{"formula": "orthorhombic niobium dioxide chloride (NbO₂Cl)", "sg": "Pnma, orthorhombic", "xc": "r2SCAN+D4", "remark": "without LO-TO splitting", "highest zone-center phonon [cm-1]": 737}
{"formula": "tetragonal Ag₃Ba₂Ge₅", "sg": "P-4m2, tetragonal", "xc": "a learned potential, Reuss's bound at 300 K, on a structure that the potential relaxed and DFT didn't", "Reuss bulk modulus at 300 K by a learned potential [GPa]": 60}